First-principles data

At the PBEsol, harmonic level, rock-salt SY (space group #225) (element: Y, at: L) shows an Y RMS thermal displacement per Cartesian direction at 298 K from PBEsol of 0.084 Å. At the PBEsol, harmonic level, AlBr₃Y₃ (space group #221) (element: Y) shows an Y RMS thermal displacement per Cartesian direction at 298 K from PBEsol of 0.092 Å.